TASK gives near-interface O interstitial in the m-HfO2(001)/a-SiO2 stack (0.3 Å into the monoclinic HfO2 from interface 2, bonded to 2 O at charge +2, bonded to 2 Hf + 1 Si at charge -2) (remark: one site in one model; one charge is only metastable; the defect moves or rebonds away from this site; its depth differs with its charge; the same calculation in HSE06 missed its lab check) a transition level above valence band of monoclinic HfO2 (+2/+1) of -0.61 eV.